DFT results

| formula | system | theory | remark | result |
|---|---|---|---|---|
| bare Si(001)-2×1 surface | reaction SiH3Cl(g) → SiH2Cl* + H* (dissociative adsorption; SiH2Cl goes to the Ge atom and H to the Si atom) at neighbouring atoms of two dimers in one row (bare Si and bare Ge), in-plane supercell area 2.36 nm² | r²SCAN+rVV10 | a state with two lone dangling bonds may have a lower, spin-polarized form | zero-point correction to the reaction energy (from the separated reactants to the product) 0.04 eV |
| otherwise clean Si(001)-(2×1) surface | reaction PH* → P* + H* (decomposition of an adsorbed fragment; the group's H moves to a surface Si atom that is two bonds from its site) bridging the two atoms of one dimer (Si and Si), in-plane supercell area 2.36 nm² | r²SCAN+rVV10 | the path was followed in a higher electronic state | zero-point correction to the reaction energy -0.01 eV |
| α-cristobalite SiO2(101) with 4.9 single silanols per nm² | etch step (*O)2(*S)SiF + CH3F(g) → (*O)(*S)SiF2 + *OCH3 (CH3F breaking the Si-O back bond; S in place of one of the site's O neighbours), 1.63 nm² cell | r²SCAN+rVV10 | - | zero-point correction to the reaction energy (from the separated reactants to the product) 0.10 eV |
| otherwise H-covered Si(001)-2×1, with one C atom in the nearest like top site that isn't bonded to the site | reaction Ge2H6(g) → GeH3* + GeH3* (dissociative adsorption) at the two atoms of one dimer (bare Si and bare Si), 2.36 nm² cell | r²SCAN+rVV10 | other bonds change too; the product isn't quite the equation's | zero-point correction to the reaction energy (from the separated reactants to the product) -0.02 eV |